DFT results

- monoclinic HfO2 in P21/c, Zr on Hf's site next to interstitial N, charge -1, on the O site with 3 Hf at 2.04 to 2.14 Å, atom: O with 1 N at 1.51 Å, 2 Hf at 2.10 to 2.30 Å and 1 Zr at 2.19 Å, 1.5 Å from the defect: HSE06 ΔSCF on r²SCAN geometries (remark: such values missed their lab check) O 1s core-level shift relative to the same site in the perfect crystal 1.32 eV, O 1s BE shift referenced to the mean over O sites in the pristine host 1.06 eV
- fourth intermediate in the aqueous oxidation of the Si-Si bond of SiF3-SiF3 (a cluster model of silicon) by peracetic acid, 3 further explicit waters, etchant at 1 mol/L, multistep oxidation; at this point: with the bond whole: B3LYP-D4/C-PCM Si-Si bond distance (bond to the leaving group) 2.348 Å
- six-coordinate site of α-AlF₃(011̄2), ligand transfer F* + SOCl2 → Cl* + SOFCl, which hands Cl to a top Al atom (originally bonded to 6 F), surface unit cell of 1.92 nm²: r²SCAN+rVV10 (remark: not checked against measurements) adsorption energy before reaction (negative if bound) -1.52 eV, ΔE_rxn (separated reactants → separated products) 0.30 eV, E(adsorbed products) − E(separated reactants) -0.83 eV, energy change on desorption of the gaseous product 1.13 eV
- a single Mg adatom on θ-TaN(0001), with a full layer of NH in the places of the next N, unreacted with the surface: DFT (PBEsol) (remark: the same calculation in r2SCAN+rVV10 missed its lab check; an idealized termination) binding energy relative to the free atom (positive = bound) 1.69 eV
- amorphous oxide of In and Zn in the atomic ratio 1:5, O atom (bonded to 4 Zn; 3.79 Å from the defect) at interstitial H (charge +1; as a hydroxyl; nearest metals Zn at 2.3 Å, Zn at 2.4 Å, Zn at 2.8 Å, Zn at 2.8 Å and Zn at 2.8 Å): r2SCAN meta-GGA (remark: such values missed their lab check; a learned potential made the glass) ¹⁷O quadrupole coupling C_Q (eQV_zz/h) 1.92 MHz, EFG asymmetry parameter η 0.48
- amorphous In-Ga-Zn oxide (In:Ga:Zn = 1:2:1), Ga atom (bonded to 4 O; 3.44 Å from the defect) at an O vacancy holding one H (charge -1; as H on metal; the missing O was bonded to 1 In and 2 Ga; nearest metals Ga at 1.7 Å, Ga at 2.1 Å, Ga at 2.5 Å, In at 3.2 Å and In at 3.4 Å): HSE06 on r²SCAN geometries (remark: such values missed their lab check; a learned potential made the glass; metals trap two of the electrons, and in HSE06 such forms are almost never as stable as charge +1; includes a lasting rearrangement of the glass) ⁷¹Ga quadrupolar coupling constant C_Q -17.5 MHz
- bixbyite In2O3 in Ia-3, N on O's site next to Ti on In's site, charge +1, spin 1/2, on the In site with 6 O at a mean 2.19 Å, about C1 symmetry, nucleus: In with 5 O at 2.14 to 2.22 Å and 1 N at 2.21 Å, 2.21 Å from the atom with the most spin: r²SCAN on HSE06 geometries (remark: this charge is never the stable one) quadrupolar coupling constant C_Q of ¹¹⁵In 112 MHz, net unpaired spin inside the atomic Voronoi polyhedron -0.006 electrons
- polar o-phase HfO₂ (Pca21, No. 29) with S at an anion-site fraction of 1.56%, stress-free Hf₃₂O₆₃S cell, monodomain, 1 = long axis, 3 = polarization direction with fluorite as the nonpolar reference: DFT-LDA (remark: not checked against measurements) stiffness matrix element C11 424 GPa, stiffness matrix element C22 404 GPa, stiffness matrix element C33 385 GPa, stiffness matrix element C23 139 GPa, stiffness matrix element C13 132 GPa, stiffness matrix element C12 175 GPa
- gaseous Mg(OH)(hfac)⁻, doublet, anion of: (hexafluoroacetylacetonato)(hydroxo)magnesium: ωB97X-D3(BJ) ZPVE 2.116 eV
- (Zn, Zr) co-doped layered hexagonal AlN with 16.7% Zn and 16.7% Zr on the cation sites, layers held flat, Al₃₂Zn₈Zr₈N₄₈ SQS supercell, one configuration, coherent with wurtzite (0001) at -2% biaxial strain: r²SCAN+rVV10 (remark: not checked against measurements) energy above the wurtzite film 444.8 meV per formula unit
- baddeleyite (ZrO₂), Cl–Si complex (Cl_O–Si_Zr), charge 0, spin 1/2, on the O site with 3 Zr at a mean 2.09 Å, about C1 symmetry, nucleus: O with 4 Zr at 2.12 to 2.31 Å, 2.12 Å from the atom with the most spin: PBEsol on HSE06 geometries (remark: this charge is never the stable one) ¹⁷O isotropic hyperfine coupling constant 2.03 MHz, ¹⁷O anisotropic HFCC A_aniso (A∥ = A_iso + 2A_aniso) -5.42 MHz, ¹⁷O C_Q 0.29 MHz, net unpaired spin inside the atomic Voronoi polyhedron 0.064 electrons
- non-crystalline In–Ga–Zn oxide with [In]:[Ga]:[Zn] = 4:1:1, hydroxyl's O at interstitial H (charge +1): r²SCAN with half a core hole (remark: such values missed their lab check; a learned potential made the glass; some sites aren't minima in HSE06; some sites include a lasting rearrangement of the glass) defect-induced shift of the O K-edge XANES centroid for the same atom (mean of the 6 sites with 2 In + 1 Zn coordination) 1.46 eV, O K-edge XANES centre-of-gravity shift relative to the defect-free host at the same atom, averaged over the 11 sites coordinated by 3 In 1.46 eV